Computed values

crystal	symmetry	functional	total EPC strength
Hf3Nb2B6	Cmmm	linear response in r2SCAN	0.32
MoZrP	P4/nmm	linear response in PBEsol	0.60
Ag3Cd	I4/mmm	linear response in r2SCAN	0.21
Pd3ScLi4	Immm	linear response in r2SCAN	0.29